Simulation summary

LAK on r2SCAN geometries predicts that an O atom (bonded to 1 In and 2 Ga; 2.93 Å from the defect) at an O vacancy holding two H (charge +2; as one H on metal and a hydroxyl; the missing O was bonded to 3 In and 1 Zn; nearest metals In at 2.0 Å, In at 2.3 Å, In at 2.4 Å, Zn at 2.4 Å and Zn at 3.0 Å) in amorphous InGaZnO4 (remark: such values missed their lab check; a learned potential made the glass) has a C_Q (e²qQ/h) of ¹⁷O of -4.19 MHz.
HSE06 on r2SCAN geometries predicts that an O atom (bonded to 3 In and 1 Zn; 3.52 Å from the defect) at interstitial H (charge +1; as a hydroxyl; nearest metals In at 2.5 Å, In at 2.5 Å, In at 3.0 Å, In at 3.0 Å and In at 3.0 Å) in amorphous In-Ga-Zn oxide (In:Ga:Zn = 5:1:3) (remark: such values missed their lab check; a learned potential made the glass) has a C_Q (e²qQ/h) of ¹⁷O of 2.23 MHz.